Calculated properties

compound; system; method; result
V3Se4S2; sheet, on the lattice of Sn3Se4S2; PW91; magnetization M 0.34 Bohr magnetons per atom
AgGaSeTe; sheet, at the lattice parameters of InGaSeTe; WC; calculated band-gap energy 0.00 eV